Calculated properties

## CoAl thermal ALD (Co(acac)3 → Al(C₂H₅)₃) on Al/Co-terminated CoAl(110), doses: 10 Pa for 2 s then 100 Pa for 10 s, with 5 s purges, acac: acetylacetonate
a mean-field microkinetic model on rev-vdW-DF2 (worse than guessing on published processes) results
remark: this model missed its lab check; the model has no sink for the precursor's carbon, so any that stays limits growth; no growth of CoAl, with solid Al2O3 favoured; that may be false, as this functional puts deposition too far uphill
net areal density of Al atoms added per cycle at 100 °C: 0.00 atoms/nm²
net areal density of Co atoms added per cycle at 100 °C: 0.00 atoms/nm²

## thermal ALD, film: Al₃Ta, starting surface: Al₃Ta(110), Al-terminated, pulse sequence: Ta(CH₃O)₅, Al(CH₃)₃, H₂, doses: 10 Pa for 2 s then 100 Pa for 10 s then 100 Pa for 10 s, with 5 s purges
a mean-field microkinetic model on optB88-vdW//rev-vdW-DF2 (worse than guessing on published processes) results
remark: this model missed its lab check; the model has no sink for the precursor's carbon, so any that stays limits growth; saturation is unsure, as dense layers rebuild the surface; no growth of Al3Ta, with solid TaC favoured; that may be false, as this functional puts deposition too far uphill; not yet steady
net areal density of Al atoms added per cycle at 100 °C: -0.048 atoms/nm²
net areal density of Ta atoms added per cycle at 100 °C: 0.029 atoms/nm²